Simulation summary

optB88-vdW//rev-vdW-DF2 predicts that the H-transfer step from adsorbed SiH2F2 to the Mo(111) surface, SiH2F2* → SiHF2* + H* (remark: the same calculation in rev-vdW-DF2 missed its lab check; it probably has a faster way to split) has a barrier height from the adsorbed reactant to the transition state of 0.07 eV and a transition-state energy referenced to the vapour-phase reactant of -1.34 eV.